DFT results

Q: What does rev-vdW-DF2 give for AlCl<sub>3</sub>(ads) → AlCl<sub>2</sub>(ads) + Cl(ads) on Ir(111) at an AlCl precoverage of 4.8 nm⁻² (simulation cell of 1.03 nm² in the surface plane)?
A: The transition-state Al–Cl bond length for the bond being broken is 2.97 Å, the magnitude of the imaginary frequency at the transition state in the rigid-slab approximation is 123 cm^-1, the Bader charge on the adsorbate in the transition state (net) is 0.12 e and the ΔE<sub>ZPE</sub>‡ for the forward reaction is -0.02 eV.

Q: What does rev-vdW-DF2 give for the surface reaction AlH<sub>3</sub>Cl* → AlH<sub>3</sub>* + Cl* over η2-CuAl(001) (Al/Cu termination, b < c < a setting) (remark: an earlier saddle may be higher)?
A: The transition-state Al–Cl bond length for the bond being broken is 3.18 Å, the magnitude of the imaginary frequency at the transition state in the rigid-slab approximation is 32 cm^-1, the Bader charge on the adsorbate in the transition state (net) is -1.31 e and the ΔE<sub>ZPE</sub>‡ for the forward reaction is -0.04 eV.

Q: What does rev-vdW-DF2 give for the reaction Al(CH3)2Cl* → Al(CH3)2* + Cl* on Al-terminated θ-CuAl2(001) precovered with 1.1 iPr-amd per nm² (1.83 nm² cell, iPr-amd: N,N'-diisopropylacetamidinate)?
A: The transition-state Al–Cl bond length for the bond being broken is 3.10 Å, the magnitude of the imaginary frequency at the transition state in the rigid-slab approximation is 67 cm^-1, the Bader charge on the adsorbate in the transition state (net) is -0.76 e and the ΔE<sub>ZPE</sub>‡ for the forward reaction is -0.02 eV.

Q: What does rev-vdW-DF2 give for surface decomposition of Al(CH<sub>3</sub>)<sub>2</sub>Cl<sub>2</sub>* to Al(CH<sub>3</sub>)<sub>2</sub>Cl* + Cl* on the Al termination of Ni<sub>2</sub>Al<sub>3</sub>(10-11)?
A: The transition-state Al–Cl bond length for the bond being broken is 3.06 Å, the magnitude of the imaginary frequency at the transition state in the rigid-slab approximation is 37 cm^-1, the Bader charge on the adsorbate in the transition state (net) is -1.36 e and the ΔE<sub>ZPE</sub>‡ for the forward reaction is -0.01 eV.